At the r2SCAN+rVV10 level, cubic BiSb₄S₈ (F-43m, #216) shows a plasma frequency along a of 1.08 eV, a plasma frequency along b of 1.08 eV, a plasma frequency along c of 1.08 eV and a highest plasma frequency of any direction of 1.08 eV.

According to r2SCAN+rVV10, orthorhombic Hf₃Zn₅ (Cmmm, #65) has a plasma frequency along a of 3.65 eV, a plasma frequency along b of 4.00 eV, a plasma frequency along c of 3.26 eV and a highest plasma frequency of any direction of 4.00 eV.

At the r2SCAN+rVV10 level, Zr4AsTe5 (C2/m) shows a plasma frequency along a of 2.10 eV, a plasma frequency along b of 3.23 eV, a plasma frequency along c of 1.27 eV and a highest plasma frequency of any direction of 3.23 eV.

At the r2SCAN+rVV10 level, rock-salt CdTe (Fm-3m) shows a plasma frequency along a of 3.27 eV, a plasma frequency along b of 3.27 eV, a plasma frequency along c of 3.27 eV and a highest plasma frequency of any direction of 3.27 eV.

At the r2SCAN level, tetragonal Li₂YTa₂O₇ (I4/mmm, #139) shows a plasma frequency along a of 3.43 eV, a plasma frequency along b of 3.43 eV and a plasma frequency along c of 0.13 eV.

According to r2SCAN+rVV10, tetragonal LaMgSi₂ (I4₁/amd, #141) has a plasma frequency along a of 3.44 eV, a plasma frequency along b of 3.44 eV, a plasma frequency along c of 2.08 eV and a highest plasma frequency of any direction of 3.44 eV.

At the r2SCAN+rVV10 level, rhombohedral GeSb₃S₆ (R3, #146) shows a plasma frequency along a of 1.96 eV, a plasma frequency along b of 1.96 eV, a plasma frequency along c of 1.86 eV and a highest plasma frequency of any direction of 1.96 eV.

At the r2SCAN+rVV10 level, Nb2Se3 (P21/m) shows a plasma frequency along a of 1.32 eV, a plasma frequency along b of 2.44 eV, a plasma frequency along c of 1.41 eV and a highest plasma frequency of any direction of 2.44 eV.

According to r2SCAN+rVV10, rhombohedral Li₃Mg₄Ga (R-3m, #166) has a plasma frequency along a of 5.76 eV, a plasma frequency along b of 5.76 eV, a plasma frequency along c of 5.52 eV and a highest plasma frequency of any direction of 5.76 eV.

At the r2SCAN+rVV10 level, CuNbTe2 (P21/m) shows a plasma frequency along a of 1.92 eV, a plasma frequency along b of 2.02 eV, a plasma frequency along c of 1.80 eV and a highest plasma frequency of any direction of 2.46 eV.

At the r2SCAN+rVV10 level, cubic LiCa₃Te₄ (Pm-3m, #221) shows a plasma frequency along a of 1.93 eV, a plasma frequency along b of 1.93 eV, a plasma frequency along c of 1.93 eV and a highest plasma frequency of any direction of 1.93 eV.

According to r2SCAN+rVV10, hexagonal magnesium diboride has a plasma frequency along a of 7.32 eV, a plasma frequency along b of 7.32 eV, a plasma frequency along c of 6.79 eV and a highest plasma frequency of any direction of 7.32 eV.